DFT results

When W substituting for Ga together with added F near the amorphous SiO2/amorphous InGaZnO4 interface (structural model 2) (4.0 Å into the amorphous InGaZnO4 from interface 1) is calculated with HISS (remark: one site in one model; includes a wider rearrangement of the stack; an unsure charge correction; not checked against measurements), the passivation reaction energy at the midgap Fermi level of amorphous InGaZnO4, chemical potential set by F2 molecules (negative if exothermic) is -2.51 eV and the passivation reaction energy at the midgap Fermi level of amorphous InGaZnO4, HF consumed and 1/2 H2 formed (negative if exothermic) is 0.53 eV.